Computed values

Compound; Symmetry; Functional; Result
CsLa(SO₄)₂; P-3; r²SCAN shifted to the HSE06 gap; "long-wavelength refractive index 1.54; electronic contribution to the dielectric constant 2.36; 589 nm refractive index 1.55; long-wavelength Δn 0.018; birefringence at 589 nm 0.018; νd 75"
Fe(NH3)2C2O4; C2/c; r²SCAN+U+rVV10 shifted to the HSE06 gap; "long-wavelength refractive index 1.59; electronic contribution to the dielectric constant 2.52; 589 nm refractive index 1.63; long-wavelength Δn 0.134; birefringence at 589 nm 0.182; direct absorption onset at α = 1 μm⁻¹ 2.71 eV"
K2CuRhBr6; Fm-3m; r²SCAN+rVV10 shifted to the HSE06 gap; "long-wavelength refractive index 2.65; electronic contribution to the dielectric constant 7.01; 589 nm refractive index 3.94; direct absorption onset at α = 1 μm⁻¹ 1.98 eV; computed absorption onset energy minus bandgap 0.97 eV; direct absorption onset at α = 10 μm⁻¹ 2.19 eV"
SrB₂C₂; I4/mcm; r²SCAN shifted to the HSE06 gap; "long-wavelength refractive index 3.12; electronic contribution to the dielectric constant 9.74; 589 nm refractive index 2.78; long-wavelength Δn 0.852; birefringence at 589 nm 1.227; direct absorption onset at α = 1 μm⁻¹ 1.83 eV"
C₁₄H₁₂N₂O₆; P2₁/c; r²SCAN+rVV10 shifted to the HSE06 gap; "long-wavelength refractive index 1.85; electronic contribution to the dielectric constant 3.42; 589 nm refractive index 1.94; long-wavelength Δn 0.462; birefringence at 589 nm 0.616; νd 10"
Cs₂LiUCl₆; Fm-3m; r²SCAN+U shifted to the HSE06 gap; "long-wavelength refractive index 1.73; electronic contribution to the dielectric constant 2.99; 589 nm refractive index 1.77; νd 20; direct absorption onset at α = 1 μm⁻¹ 3.18 eV; computed absorption onset energy minus bandgap 0.04 eV"
CaCo₂Cl₆; C2/m; r²SCAN+U+rVV10 shifted to the HSE06 gap; "long-wavelength refractive index 1.71; electronic contribution to the dielectric constant 2.94; 589 nm refractive index 1.74; long-wavelength Δn 0.017; birefringence at 589 nm 0.020; νd 36"
CdMn₂SnCl₈; P2/m; r²SCAN+U+rVV10 shifted to the HSE06 gap; "long-wavelength refractive index 1.97; electronic contribution to the dielectric constant 3.86; 589 nm refractive index 2.03; long-wavelength Δn 0.018; birefringence at 589 nm 0.016; νd 21"